Calculated properties

At the SOGGA11-X level, a neutral F vacancy in CsClF2 (R-3m) (32-atom cell) shows a theoretical largest gap near EF of 5.599 eV, a theoretical ε(lowest unoccupied) − ε(highest occupied) of 5.599 eV, a net spin magnetic moment per cell of 1 μ_B and a maximum spin magnetic moment on a single atom of 0.476 μ_B.
According to HSE06, Ir3RhP8 (P1, No. 1) has a ρ_calc of 8.581 g/cc, a mean nearest-neighbour (NN) spacing of 2.242 Å, an a of 5.728 Å, a unit-cell parameter b of 5.782 Å, a lattice constant c of 5.833 Å and an avg. distance from Rh to its 6 NNs of 2.356 Å.
At the MACE-MPA-0 (machine-learned potential) level, Mg6GeO8 (Fm-3m, No. 225) shows an isotropic aggregate VP of 8.285 km/s, a transverse sound velocity vt of the polycrystalline aggregate of 5.020 km/s and a Debye temperature from elastic wave velocities of 761.7 K.
According to PBEsol, the (100) surface of W3CrB4 (Imm2) (6.1 Å film) has a work function of 4.6 eV.
According to optB86b-vdW, HgTl (Pm-3m, No. 221) has a theoretical band gap Eg of 0.0 eV.
According to HSE06, a V3GaC(110) slab (Cmcm, No. 63) (8.5 Å film) has a theoretical band gap Eg of 0.0 eV.
At the LDA level, TaMn2Ge (P4/mmm) shows a density of states N(E) averaged over approximately EF ± 0.4 eV of 0.932 states/eV per atom, a spin polarisation near the Fermi level of -33.20 % and a maximum spin magnetic moment on a single atom of 0.459 μ_B.
According to HSE06, a LaIr(10-10) slab (P63/mmc, No. 194) (7.7 Å film) has a work function of 2.0 eV.
According to HSE06, an IrB3(11-20) slab (P-6m2, No. 187) (5.8 Å film) (remark: doubtful) has a work function of 5.7 eV.
At the r2SCAN level, a NaLiZnO2(100) slab (C2/m, No. 12) (5.3 Å film) shows a theoretical minimum direct band gap of 2.393 eV.
According to HSE06, RaMgSbH (P3m1) has a theoretical band gap Eg of 2.3 eV.
At the rVV10 level, a freestanding sheet of Si2Te2I (P-1, No. 2) (4 layers) shows an electron affinity of 3.8 eV.